DFT results

[r2SCAN] BaLiRbF₄ (space group Cmcm): m_e* along c = 0.52 mₑ, effective mass of electrons along the crystallographic a axis = 0.54 mₑ, m_e*[010] = 0.76 mₑ
[r2SCAN+U] LiFePtO4 (space group Imma): m_e*[010] = 1.7 mₑ, m_e* along c = 2.6 mₑ, effective mass of electrons along the crystallographic a axis = 5.0 mₑ
[r2SCAN] Ce₃BO₃S₃ (space group P-1): effective mass of electrons (5° from the normal to the a–c plane) = 0.64 mₑ, m_e* at 5° from a = 0.98 mₑ, effective electron mass along c* = 32 mₑ
[r2SCAN+rVV10] ordered K₂AuSb₀.₅P₀.₅ (space group Amm2): effective mass of electrons along the crystallographic a axis = 0.17 mₑ, m_e*[010] = 0.66 mₑ, m_e* along c = 0.77 mₑ
[r2SCAN+rVV10] PtC₁₀N₂H₈Cl₄ (space group P-1): electron effective mass in a direction tilted 15 degrees from the c axis = 1.3 mₑ, electron effective mass at 17° from the normal to the bc plane = 2.1 mₑ, effective mass of electrons (3° from the normal to the a–c plane) = 7.3 mₑ
[r2SCAN+rVV10] CaGeSe₂ (space group Pmn2₁): m_e* along c = 0.20 mₑ, effective mass of electrons along the crystallographic a axis = 0.31 mₑ, m_e*[010] = 24 mₑ
[r2SCAN+U] Na2Li3FeO4 (space group Pnnm): m_e* along c = 7.3 mₑ, m_e*[010] = 21 mₑ, effective mass of electrons along the crystallographic a axis = 43 mₑ
[r2SCAN] InSrRbO₃ (space group Cmcm): m_e* along c = 0.38 mₑ, m_e*[010] = 0.38 mₑ, effective mass of electrons along the crystallographic a axis = 0.41 mₑ
[r2SCAN+U+rVV10] FeCa₂O₃Br (space group P4/nmm): electron eff. mass (ab plane) = 13 mₑ
[r2SCAN+rVV10] Tl2BrCl (space group P4/mmm): electron eff. mass (ab plane) = 0.37 mₑ, m_e* along c = 0.35 mₑ
[r2SCAN] CuNaKF₆ (space group P312): electron eff. mass (ab plane) = 50 mₑ, m_e* along c = 32 mₑ
[r2SCAN+U] ordered Mg₀.₇₅Zn₀.₂₅V₂O₄ (space group C2): m_e*[010] = 11 mₑ, m_e* at 16° from [10−1] = 15 mₑ, m_e* at 16° from [101] = 16 mₑ